First-principles data

* a single Au adatom at a B step (with a triangular microfacet) of Pt(111): RPBE (remark: the same calculation in r2SCAN+rVV10 missed its lab check on barriers; the program warned about an electronic state) activation energy for adatom hopping on the upper terrace 0.129 eV, diffusion barrier for hopping along the lower step edge 0.328 eV, downhill hopping barrier across the step, from the upper edge 0.219 eV, ES barrier for descent by hopping, E<sub>saddle</sub>(step) − E<sub>saddle</sub>(terrace) -0.089 eV
* a single Hf adatom at an A step (with a square microfacet) of Os(0001): DFT-PBEsol (remark: the same calculation in r2SCAN+rVV10 missed its lab check on barriers) activation energy for adatom hopping on the upper terrace 0.402 eV, diffusion barrier for hopping along the lower step edge 0.812 eV, downhill hopping barrier across the step, from the upper edge 0.822 eV, ES barrier for descent by hopping, E<sub>saddle</sub>(step) − E<sub>saddle</sub>(terrace) 0.718 eV, E<sub>ex</sub> for descent of the step (from the upper edge) 1.028 eV, ΔE<sub>ES</sub> for the exchange mechanism, E<sub>TS</sub>(descent) − E<sub>TS</sub>(terrace) 0.925 eV
* a single Ni adatom at a close-packed step of Au(100): RPBE (remark: the same calculation in r2SCAN+rVV10 missed its lab check on barriers) activation energy for adatom hopping on the upper terrace 0.900 eV, diffusion barrier for hopping along the lower step edge 0.565 eV, downhill hopping barrier across the step, from the upper edge 1.023 eV, ES barrier for descent by hopping, E<sub>saddle</sub>(step) − E<sub>saddle</sub>(terrace) 0.094 eV, E<sub>ex</sub> for descent of the step (from the upper edge) 0.123 eV, ΔE<sub>ES</sub> for the exchange mechanism, E<sub>TS</sub>(descent) − E<sub>TS</sub>(terrace) -0.806 eV
* single Sn adatom at an A step (with a square microfacet) of Pd(111): DFT-PBEsol (remark: the same calculation in r2SCAN+rVV10 missed its lab check on barriers) activation energy for adatom hopping on the upper terrace 0.121 eV, diffusion barrier for hopping along the lower step edge 0.421 eV, downhill hopping barrier across the step, from the upper edge 0.619 eV, ES barrier for descent by hopping, E<sub>saddle</sub>(step) − E<sub>saddle</sub>(terrace) 0.635 eV, E<sub>ex</sub> for descent of the step (from the upper edge) 0.311 eV, ΔE<sub>ES</sub> for the exchange mechanism, E<sub>TS</sub>(descent) − E<sub>TS</sub>(terrace) 0.327 eV
* single In adatom at an A step (with a square microfacet) of Ir(111): r2SCAN+rVV10 (remark: this method missed its lab check on barriers) activation energy for adatom hopping on the upper terrace 0.071 eV, diffusion barrier for hopping along the lower step edge 0.524 eV, downhill hopping barrier across the step, from the upper edge 0.024 eV, ES barrier for descent by hopping, E<sub>saddle</sub>(step) − E<sub>saddle</sub>(terrace) 0.009 eV
* single Mg adatom at an A step (with a square microfacet) of Ni(111): r2SCAN+rVV10 (remark: this method missed its lab check on barriers) activation energy for adatom hopping on the upper terrace 0.026 eV, diffusion barrier for hopping along the lower step edge 0.158 eV, downhill hopping barrier across the step, from the upper edge 0.545 eV, ES barrier for descent by hopping, E<sub>saddle</sub>(step) − E<sub>saddle</sub>(terrace) 0.518 eV, E<sub>ex</sub> for descent of the step (from the upper edge) 0.919 eV, ΔE<sub>ES</sub> for the exchange mechanism, E<sub>TS</sub>(descent) − E<sub>TS</sub>(terrace) 0.893 eV
* a single Bi adatom at a B step (with a triangular microfacet) of Zn(0001): r2SCAN+rVV10 (remark: this method missed its lab check on barriers; the adatom is metastable, as it's lower once it enters or rearranges the surface) activation energy for adatom hopping on the upper terrace 0.059 eV, diffusion barrier for hopping along the lower step edge 0.322 eV, downhill hopping barrier across the step, from the upper edge 0.712 eV, ES barrier for descent by hopping, E<sub>saddle</sub>(step) − E<sub>saddle</sub>(terrace) -0.111 eV
* Sn monomer at a close-packed step on Cu(100): r2SCAN+rVV10 (remark: this method missed its lab check on barriers) activation energy for adatom hopping on the upper terrace 0.485 eV, diffusion barrier for hopping along the lower step edge 0.229 eV, downhill hopping barrier across the step, from the upper edge 0.896 eV, ES barrier for descent by hopping, E<sub>saddle</sub>(step) − E<sub>saddle</sub>(terrace) 0.426 eV, E<sub>ex</sub> for descent of the step (from the upper edge) 0.462 eV, ΔE<sub>ES</sub> for the exchange mechanism, E<sub>TS</sub>(descent) − E<sub>TS</sub>(terrace) -0.008 eV